DFT (PBEsol) gives orthorhombic TaNbAsP [Imm2] a formation energy of -0.87 eV/atom.

DFT (PBE) gives a (10-10) film of CrFe2 (about 10 Å thick ({211} on the underlying cubic axes), with Ni for the outermost Fe) (remark: doubtful) a net magnetic moment of 0.81 μB/atom.

DFT (PBE) predicts that the (11-20) surface of HfTiH4 [R-3m] (8.2 Å film) has a distance between the film's outermost nuclei of 6.785 Å and a shortest distance between two atoms of 1.819 Å.

DFT-LDA gives a cubic IrInBi(110) slab [F-43m] (11.4 Å thick film) a mean distance to the nearest neighbour of 2.727 Å, a distance between the film's outermost nuclei of 9.417 Å and a shortest distance between two atoms of 2.636 Å.